Computed values

Crystal & Symmetry & Method & Computed electronic band gap [eV] \\
\hline
Co2RuCu & P-6m2 & r2SCAN & 0.00 \\